Calculated properties

Cu2O (Pn-3m), -1.5% uniaxial strain along [001] | PBE+D3(BJ) (remark: without LO-TO splitting) | highest optical phonon frequency at Γ 648 1/cm [lab value: unstrained Cu2O (Pn-3m): highest zone-centre phonon 79 meV (Γ4- (Γ15-) mode)]
CsN2 (I4/mmm), on the lattice of CsO2 | DFT-LDA | lowest optical phonon frequency at Γ (imaginary shown as negative) 230.5 1/cm
AsGaSe₂Te (#160) | r2SCAN+rVV10 (remark: doubtful: the gap is so narrow that the bands may be crossed or inverted) | theoretical VBM–CBM gap 0.0 eV
Pb₂ZnSeTe₂ (#164) | GGA-PBE | incompressibility 45 GPa
MnS (#194), ε_[0001] = -3.6%, uniaxial | GGA-PBEsol | theoretical VBM–CBM gap 0.0 eV
HfO₂ (#137), (001) plane strained biaxially by -3%, remaining dimensions unchanged | GW (G0W0@PBE) | theoretical min. direct gap 6.418 eV [lab value: unstrained HfO2 (phase not stated): smallest direct gap 5.9 eV]
SnGe₁₁ (#156) | PET-MAD-S 1.6 (machine-learned potential) (remark: without LO-TO splitting) | highest optical phonon frequency at Γ 284 1/cm
PbTiO₂S (#99), P = 10 GPa | HSE06 hybrid DFT | theoretical min. direct gap 1.918 eV